Calculated properties

amorphous oxide with a metal composition of In:Ga:Zn = 2:1:2, Ga atom (neighbours O at 1.86, 1.86, 1.87 and 1.92 Å; H at 1.99 Å; nearest metal Zn at 2.89 Å; 1.99 Å from the defect) at interstitial H (charge 0; as H on metal; nearest metals Zn at 1.7 Å, Ga at 2.0 Å, In at 2.9 Å, In at 3.0 Å and Ga at 3.2 Å)
functional: LAK on r2SCAN geometries
remark: a learned potential made the glass; the structure isn't a minimum in HSE06; this form is never the stable one in HSE06
spin-up minus spin-down s-electron count in the atomic PAW sphere: -0.007 electrons
p component of the local spin magnetization in the PAW sphere: -0.010 electrons
d-orbital spin population in the atom's PAW sphere: 0.005 electrons

amorphous oxide with a metal composition of In:Ga:Zn = 10:1:1, In atom (neighbours O at 1.97, 2.09, 2.10, 2.23 and 2.33 Å; nearest metal In at 3.13 Å; 2.97 Å from the defect) at interstitial H (charge 0; as H on metal; nearest metals Zn at 1.8 Å, In at 2.4 Å, Ga at 2.7 Å, In at 3.0 Å and Ga at 3.1 Å)
functional: HSE06 on r2SCAN geometries
remark: a learned potential made the glass; this form is never the stable one in HSE06
spin-up minus spin-down s-electron count in the atomic PAW sphere: -0.001 electrons
p component of the local spin magnetization in the PAW sphere: -0.002 electrons
d-orbital spin population in the atom's PAW sphere: 0.000 electrons

amorphous oxide with a metal composition of In:Ga:Zn = 4:2:3, In atom (neighbours O at 2.03, 2.08, 2.13, 2.18 and 2.30 Å; nearest metal Ga at 2.95 Å; 4.71 Å from the defect) at an O vacancy (charge +1; the missing O was bonded to 1 In, 1 Ga and 1 Zn; nearest metals Ga at 1.7 Å, In at 2.0 Å, Zn at 2.3 Å, In at 3.2 Å and Zn at 3.4 Å)
functional: HSE06 on r2SCAN geometries
remark: a learned potential made the glass; this form is never the stable one in HSE06
spin-up minus spin-down s-electron count in the atomic PAW sphere: 0.001 electrons
p component of the local spin magnetization in the PAW sphere: 0.002 electrons
d-orbital spin population in the atom's PAW sphere: 0.001 electrons

melt-quenched amorphous InGaZnO4 (quench rate 270 K/ps), H atom (neighbours Ga at 1.63 Å (which has 3 O), Zn at 2.02 Å (4 O), In at 2.19 Å (5 O); nearest O at 2.54 and 2.63 Å) at an O vacancy holding one H (charge 0; as H on metal; the missing O was bonded to 2 In, 1 Ga and 1 Zn; nearest metals Ga at 1.8 Å, Zn at 1.8 Å, In at 2.3 Å, In at 3.5 Å and In at 3.6 Å)
functional: r2SCAN
remark: a learned potential made the glass; this form is never the stable one in HSE06
spin-up minus spin-down s-electron count in the atomic PAW sphere: 0.002 electrons

In-Ga-O in the amorphous phase (In:Ga at. ratio 1:2), In atom (neighbours O at 2.06, 2.09, 2.10, 2.14 and 2.22 Å; nearest metal Ga at 3.13 Å; 2.52 Å from the defect) at interstitial H (charge 0; as H on metal; nearest metals Ga at 2.1 Å, Ga at 2.5 Å, In at 2.5 Å, Ga at 2.6 Å and Ga at 3.1 Å)
functional: r2SCAN
remark: a learned potential made the glass; this form is never the stable one in HSE06
spin-up minus spin-down s-electron count in the atomic PAW sphere: -0.004 electrons
p component of the local spin magnetization in the PAW sphere: -0.004 electrons
d-orbital spin population in the atom's PAW sphere: 0.001 electrons

In-Zn-O in the amorphous phase (In:Zn at. ratio 2:1), O atom (neighbours Zn at 1.97 Å (which has 4 O), Zn at 2.03 Å (5 O), In at 2.16 Å (6 O), In at 2.17 Å (6 O); 2.36 Å from the defect) at interstitial H (charge 0; as H on metal; nearest metals Zn at 1.8 Å, Zn at 1.9 Å, Zn at 2.4 Å, In at 2.6 Å and In at 2.9 Å)
functional: r2SCAN
remark: a learned potential made the glass; the structure isn't a minimum in HSE06; this form is never the stable one in HSE06
spin-up minus spin-down s-electron count in the atomic PAW sphere: 0.003 electrons
p component of the local spin magnetization in the PAW sphere: 0.068 electrons

In-Ga-O in the amorphous phase (In:Ga at. ratio 1:5), In atom (neighbours O at 2.13, 2.14, 2.16, 2.17, 2.22 and 2.43 Å; nearest metal Ga at 3.06 Å; 3.64 Å from the defect) at an O vacancy (charge +1; the missing O was bonded to 3 Ga; nearest metals Ga at 1.5 Å, Ga at 2.4 Å, Ga at 2.7 Å, Ga at 2.8 Å and Ga at 3.1 Å)
functional: r2SCAN
remark: a learned potential made the glass; it may ionize in a larger cell; this form is never the stable one in HSE06
spin-up minus spin-down s-electron count in the atomic PAW sphere: 0.004 electrons
p component of the local spin magnetization in the PAW sphere: 0.001 electrons
d-orbital spin population in the atom's PAW sphere: 0.000 electrons

amorphous oxide with a metal composition of In:Ga:Zn = 1:4:1, Ga atom (neighbours O at 1.85, 1.88, 1.89 and 1.96 Å; nearest metal Ga at 2.93 Å; 5.03 Å from the defect) at an O vacancy holding two H (charge +1; as H2; the missing O was bonded to 3 Ga; nearest metals Ga at 1.9 Å, Ga at 2.4 Å, Ga at 2.8 Å, Ga at 3.0 Å and Ga at 3.2 Å)
functional: LAK on r2SCAN geometries
remark: a learned potential made the glass; this form is never the stable one in HSE06
spin-up minus spin-down s-electron count in the atomic PAW sphere: 0.003 electrons
p component of the local spin magnetization in the PAW sphere: 0.002 electrons
d-orbital spin population in the atom's PAW sphere: 0.000 electrons

amorphous oxide with a metal composition of In:Ga:Zn = 1:1:4, In atom (neighbours O at 2.13, 2.22, 2.22 and 2.25 Å; H at 1.95 Å; nearest metal Zn at 3.15 Å; 1.95 Å from the defect) at an O vacancy holding one H (charge 0; as H on metal; the missing O was bonded to 2 In and 2 Zn; nearest metals In at 1.9 Å, In at 2.2 Å, Zn at 2.3 Å, Zn at 2.5 Å and In at 3.5 Å)
functional: HSE06 on r2SCAN geometries
remark: a learned potential made the glass; it may ionize in a larger cell; this form is never the stable one in HSE06
spin-up minus spin-down s-electron count in the atomic PAW sphere: 0.040 electrons
p component of the local spin magnetization in the PAW sphere: 0.045 electrons
d-orbital spin population in the atom's PAW sphere: 0.009 electrons

amorphous Ga-Zn oxide (Ga:Zn = 1:5), Zn atom (neighbours O at 1.89 and 1.97 Å; H at 1.58 Å; nearest metal Zn at 3.16 Å; 1.58 Å from the defect) at an O vacancy holding one H (charge 0; as H on metal; the missing O was bonded to 1 Ga and 3 Zn; nearest metals Ga at 1.7 Å, Zn at 2.1 Å, Zn at 2.1 Å, Zn at 2.5 Å and Ga at 3.2 Å)
functional: HSE06 on r2SCAN geometries
remark: a learned potential made the glass; this form is never the stable one in HSE06
spin-up minus spin-down s-electron count in the atomic PAW sphere: -0.001 electrons
p component of the local spin magnetization in the PAW sphere: 0.012 electrons
d-orbital spin population in the atom's PAW sphere: 0.008 electrons

amorphous oxide with a metal composition of In:Ga:Zn = 2:3:1, O atom (neighbours Ga at 1.87 Å (which has 4 O), In at 2.09 Å (4 O), In at 2.14 Å (5 O); 2.57 Å from the defect) at an O vacancy holding one H (charge 0; as H on metal; the missing O was bonded to 2 In, 1 Ga and 1 Zn; nearest metals In at 1.9 Å, In at 2.0 Å, In at 2.6 Å, In at 2.8 Å and Ga at 3.4 Å)
functional: r2SCAN
remark: a learned potential made the glass; this form is never the stable one in HSE06
spin-up minus spin-down s-electron count in the atomic PAW sphere: 0.007 electrons
p component of the local spin magnetization in the PAW sphere: 0.072 electrons

amorphous oxide with a metal composition of In:Ga:Zn = 5:1:6, Zn atom (neighbours O at 1.96, 1.97, 2.14, 2.14 and 2.15 Å; nearest metal Zn at 2.85 Å; 4.08 Å from the defect) at interstitial H (charge 0; as H on metal; nearest metals Zn at 1.7 Å, Zn at 1.7 Å, In at 3.0 Å, Ga at 3.3 Å and Zn at 3.7 Å)
functional: LAK on r2SCAN geometries
remark: a learned potential made the glass; the structure isn't a minimum in HSE06; this form is never the stable one in HSE06
spin-up minus spin-down s-electron count in the atomic PAW sphere: -0.003 electrons
p component of the local spin magnetization in the PAW sphere: -0.001 electrons
d-orbital spin population in the atom's PAW sphere: 0.018 electrons

amorphous oxide with a metal composition of In:Ga:Zn = 2:1:1, In atom (neighbours O at 2.09, 2.10, 2.16, 2.19 and 2.23 Å; nearest metal In at 3.12 Å; 4.32 Å from the defect) at an O vacancy (charge +1; the missing O was bonded to 3 In; nearest metals In at 1.8 Å, In at 2.1 Å, In at 2.3 Å, In at 3.1 Å and Ga at 3.3 Å)
functional: LAK on r2SCAN geometries
remark: a learned potential made the glass; it may ionize in a larger cell; this form is never the stable one in HSE06
spin-up minus spin-down s-electron count in the atomic PAW sphere: 0.006 electrons
p component of the local spin magnetization in the PAW sphere: 0.002 electrons
d-orbital spin population in the atom's PAW sphere: 0.000 electrons

Ga-Zn-O in the amorphous phase (Ga:Zn at. ratio 1:2), Ga atom (neighbours O at 1.83, 1.83, 1.85 and 1.89 Å; nearest metal Zn at 2.84 Å; 3.99 Å from the defect) at an O vacancy (charge +1; the missing O was bonded to 4 Zn; nearest metals Zn at 1.8 Å, Zn at 2.4 Å, Zn at 2.5 Å, Zn at 2.5 Å and Ga at 3.2 Å)
functional: r2SCAN
remark: a learned potential made the glass; this form is never the stable one in HSE06
spin-up minus spin-down s-electron count in the atomic PAW sphere: 0.002 electrons
p component of the local spin magnetization in the PAW sphere: 0.001 electrons
d-orbital spin population in the atom's PAW sphere: 0.000 electrons

amorphous oxide with a metal composition of In:Ga:Zn = 3:1:2, O atom (neighbours Zn at 2.06 Å (which has 4 O), In at 2.09 Å (6 O), In at 2.12 Å (5 O); 2.38 Å from the defect) at interstitial H (charge 0; as H on metal; nearest metals Zn at 1.7 Å, Zn at 1.9 Å, Zn at 2.7 Å, In at 3.0 Å and Zn at 3.1 Å)
functional: HSE06 on r2SCAN geometries
remark: a learned potential made the glass; the structure isn't a minimum in HSE06; this form is never the stable one in HSE06
spin-up minus spin-down s-electron count in the atomic PAW sphere: 0.007 electrons
p component of the local spin magnetization in the PAW sphere: 0.115 electrons

Ga-Zn-O in the amorphous phase (Ga:Zn at. ratio 5:1), Zn atom (neighbours O at 1.97, 1.98, 1.99, 2.20 and 2.33 Å; nearest metal Ga at 2.90 Å; 4.15 Å from the defect) at an O vacancy holding one H (charge 0; as H on metal; the missing O was bonded to 2 Ga and 1 Zn; nearest metals Ga at 1.7 Å, Ga at 1.8 Å, Zn at 2.4 Å, Ga at 2.9 Å and Ga at 3.1 Å)
functional: r2SCAN
remark: a learned potential made the glass; this form is never the stable one in HSE06
spin-up minus spin-down s-electron count in the atomic PAW sphere: 0.002 electrons
p component of the local spin magnetization in the PAW sphere: 0.002 electrons
d-orbital spin population in the atom's PAW sphere: 0.002 electrons